Calculated properties

1. SrAs in P-62m, No. 189: DFT-PBE (remark: doubtful: it includes the strain energy of another functional's geometry) ΔEf -1.18 eV/atom